compound, symmetry, system, functional, remark, E_surf [J/m2]
pyrite iron(II) disulfide, -, "(110) surface plane, no spin", r²SCAN+rVV10, -, 1.91
Re2B, I4/mcm, (211) surface, PBE, -, 2.53
V2HfScSi2, P-3m1, (0001) surface plane, r2SCAN, -, 1.57
MgBa3S3Cl2, Pnma, (101) surface plane, r²SCAN+rVV10, -, 0.56
CsCl-type RhLu, -, (111) surface plane, PBE, -, 1.64
HZO (HfZrO4), P21, (001) surface plane, r2SCAN, -, 1.64
PtLaGe, I41md, (103) surface plane, r2SCAN, -, 1.23
RhThC2, Amm2, (100) surface plane, r2SCAN, -, 1.81
OsFeTiSi, F-43m, "(311) surface plane, no spin", r2SCAN, may be polar, 3.30
Al12Re, Im-3, (100) surface plane, r2SCAN, -, 1.30
BePt2, Fm-3m, "(100) surface plane, another cut", PBE, -, 1.70
ScTaN2, P63/mmc, (10-12) surface, r2SCAN, -, 2.51
YbCs2I2Cl2, I4/mmm, (110) surface plane, r²SCAN+rVV10, -, 0.41
MgCsP, P4/nmm, (001) surface plane, r²SCAN+rVV10, -, 0.17
Mo2WS6, Cmcm, (001) surface plane, r²SCAN+rVV10, -, 0.19
Rh2Ba, P6/mmm, (10-11) surface plane, PBE, -, 0.76